First-principles data

Ti4NO (I41md); r²SCAN; calculated electronic band gap: 0.0 eV
Ge6SiC (010) (Cm), d_slab = 9.4 Å; HISS; calculated electronic band gap: 0.5 eV
NiPdZn10 intermetallic (Imm2); WC; calculated electronic band gap: 0.0 eV
HfZr3S8 (P2/m); GGA-PBEsol; calculated electronic band gap: 0.8 eV
hafnium nickel germanide (Hf3NiGe2) (Pnma); HSE; calculated electronic band gap: 0.0 eV
SrHOI (11-20) (P63mc), d_slab = 4.2 Å; HISS; calculated electronic band gap: 5.4 eV
Ti7Ni3 (P63mc), (10-10) surface, 13.5 Å film; HSEsol; calculated electronic band gap: 0.0 eV
zirconium molybdenum silicide (Zr2MoSi6) (C222); HISS+SOC; calculated electronic band gap: 0.0 eV
SrZn2Al5 intermetallic (Immm), (010) surface plane, d_slab = 7.3 Å; HSE; calculated electronic band gap: 0.0 eV
ScSb5Se3Te6 (Cm); MS1; calculated electronic band gap: 0.5 eV
platinum aluminum germanide (PtAl4Ge) (P4/mmm); HISS+SOC; calculated electronic band gap: 0.0 eV
TiMnAl2 (P4/mmm), (110) surface, 3.9 Å film; PBEsol+SOC; calculated electronic band gap: 0.0 eV